First-principles data

## the C54 TiSi2(001) / about 10 Å of melt-quenched TiN / C54 TiSi2(001) junction, the lowest in energy of 3 small samples, listed from the bottom up, close-packed rows parallel, with a the shortest axis and c the longest
r2SCAN results
remark: a learned potential made the glass
net Bader charge per unit area on the bottom TiSi2 layer: 0.9 e/nm²
net Bader charge per unit area of the TiN: -5.3 e/nm²
net Bader charge per area of the upper TiSi2: 4.4 e/nm²